DFT results

- β-ZrF₄(100) plus one ZrF₄ formula unit, reaction Zr(OH)* + F* + H2O(g) → Zr(OH)2* + HF(g) at the added Zr atom (originally bonded to 6 F), 1.54 nm² surface cell: rev-vdW-DF2//r2SCAN+rVV10 (remark: not checked against measurements) reaction energy of the ligand's uptake 0.18 eV
- HfSi2 in Cmcm, free-standing 1.82 nm thick (001) film, 10 atomic layers, 300 K, current along [100]: PBEsol + non-self-consistent spin-orbit coupling on rescaled r2SCAN geometries (remark: not checked against measurements) ballistic conductance per width (Fermi level shifted by -0.2 eV) 7.64 G₀/nm, ballistic conductance per width (Fermi level shifted by -0.1 eV) 6.95 G₀/nm, ballistic conductance per width (Fermi level shifted by +0.1 eV) 4.84 G₀/nm, ballistic conductance per width (Fermi level shifted by +0.2 eV) 3.71 G₀/nm
- amorphous In-Ga oxide (In:Ga = 1:5), Ga atom (neighbours O at 1.84, 1.85, 1.90 and 1.91 Å; nearest metal Ga at 3.07 Å; 3.9 Å from the defect) at an O vacancy holding one H (charge 0; as H on metal; the missing O was bonded to 1 In and 2 Ga; nearest metals Ga at 1.8 Å, Ga at 2.2 Å, In at 2.2 Å, Ga at 2.9 Å and Ga at 3.3 Å): LAK on r2SCAN geometries (remark: not checked against measurements; a learned potential made the glass; it may ionize in a larger cell; the isotropic part lacks core polarization; this form is never the stable one in HSE06) isotropic ⁶⁹Ga hyperfine coupling 111 MHz, principal ⁶⁹Ga hyperfine value (smallest in size) 100 MHz, principal ⁶⁹Ga hyperfine value (middle in size) 102 MHz, principal ⁶⁹Ga hyperfine value (largest in size) 130 MHz
- the aqueous cleavage of the Si-O bond of Si(CH3)F2-OSiH3 (a cluster model of a low-k organosilicate) by water, 3 further explicit waters, in pure water, associative path: ωB97M-V/SMD//B3LYP-D4 (remark: this method missed its lab check) Gibbs energy of the reactant complex relative to the separated reactants (25 °C) 22.7 kJ/mol, Gibbs energy of the first transition state relative to the separated reactants (Si-O forms, 25 °C) 43.8 kJ/mol, Gibbs energy of the intermediate relative to the separated reactants (adduct, 25 °C) 42.1 kJ/mol, Gibbs energy of the second transition state relative to the separated reactants (Si-O breaks and 3 H transfers, 25 °C) 73.8 kJ/mol, Gibbs energy of the product complex relative to the separated reactants (25 °C) 29.5 kJ/mol
- hydroxylated monoclinic HfO2(-111), with 2.3 terminal OH and 2.3 bridging OH per nm², reaction O-H* + Fe(iPr-amd)2 → O-Fe(iPr-amd)* + HiPr-amd (first ligand exchange; iPr-amd = N,N'-diisopropylacetamidinato), 1.31 nm² cell: r2SCAN+rVV10 (remark: this method missed its lab check on barriers; crowded by its periodic images) activation barrier (from the adsorbed state) 0.52 eV, transition-state energy (relative to the separated reactants) -1.40 eV, reverse barrier (from the adsorbed products) 0.93 eV
- am-InGaZnO₄ with a surface OH concentration of 6.9 per nm², Ta atom (in C8H20N2OTa; bonded to 2 N and O, and to 3 O of the surface) of the adsorbed product of the step O-Ta(NtBu)(NEt2)2* + H2O → O-Ta(NtBu)(NEt2)(OH)* + HNEt2 (earlier: Ta(NtBu)(NEt2)3 binds at O-H and loses NEt2 as HNEt2), adsorbed at an areal density of 0.86/nm²: PBEsol ΔSCF on r2SCAN+rVV10 geometries (remark: not checked against measurements; one small patch, and a learned potential made the glass; the surface is metastable, as it has a lower form; the product may have lower forms; less sure for a transition metal in a compound) core-level Ta 4f7/2 binding-energy shift (relative to Ta bonded to 4 N in gaseous Ta(NtBu)(NEt2)3) 0.05 eV
- wurtzite AlN(0001) film sandwiched between two Pt(111) electrodes under short-circuit boundary conditions, 8 cation planes thick, fcc Pt strained to fit the film, abrupt single-domain model, with 2/3 N added for each outermost cation at its top interface, polarized away from the top interface: PBEsol with a finer k-mesh on r2SCAN+rVV10 geometries (remark: not checked against measurements; an electrode reconstructed; an electrode reconstructed in the reference capacitor; includes any change in the interface's reconstruction) energy change from the stoichiometric interface (relative to N2 at 0 K, uncorrected) 1.68 eV per N added
- bare (100)-oriented ZrN surface, ordered monolayer of the phosphonic acid C8H19O3P (R-PO(OH)2 → RPO3H* + ½ H2, R = octyl), areal density 4.77 nm⁻², 1-molecule supercell: optB88-vdW on rev-vdW-DF2 geometries (remark: not checked against measurements) reaction energy per molecule (from the uncoated surface and the gas, negative if favourable) -4.96 eV